* SnCl<sub>4</sub>/Si(100)-(2×1)-H (one H bonded to each dimer atom), coverage 0.85 per nm², reacted: split into SnCl3 (on Si) and Cl (on Si), 1 Sn-Cl bond opened: ωB97M-V//r2SCAN+rVV10 (remark: not checked against measurements; other products may be lower) reactive adsorption energy relative to the gas-phase molecule (negative = exothermic) -1.31 eV
* hexafluorobutadiene adsorbed on α-cristobalite SiO2(101) with 2.4 OSiMe3 and 2.4 OH per nm², coverage 0.61 per nm², reacted: C5H3F6 (with CH3 from the surface, on Si): RPBE-D3//r2SCAN+rVV10 (remark: not checked against measurements; one of several forms of this termination; other products may be lower) reactive adsorption energy relative to the gas-phase molecule (negative = exothermic) -0.92 eV